[DFT (r2SCAN)] manganese oxyhydroxide [#8]: density = 3.95 g cm⁻³, energy relative to competing phases = 31 meV/atom, cohesive energy (E_coh) = 4.49 eV per atom; vs experiment: MnO(OH) (manganite, P21/c): density = 4.33 g/cm³ (from specific gravity)
[r2SCAN+rVV10] Bi2Br4O2Pt [#58]: volume = 22.9 Å3/atom